HSE run on hexagonal lanthanum oxide, complex of Ge incorporated on the La sublattice and Ge incorporated on the La sublattice (Ge_La–Ge_La), energetically preferred configuration in each charge state (remark: it may have changed its form; not checked against measurements) finished: ΔE_form (-2% biaxial strain, (001) plane, q = -2, E_F at VBM) = -297 meV
HSE run on 4H-silicon carbide, complex of Be incorporated on the Si sublattice and Be incorporated on the Si sublattice (Be_Si–Be_Si), energetically preferred configuration in each charge state (remark: it may have changed its form; not checked against measurements) finished: formation energy at -2% (001) biaxial strain relative to the unstrained crystal, q = 0 = -351 meV, formation energy at +2% (001) biaxial strain relative to the unstrained crystal, q = 0 = -18 meV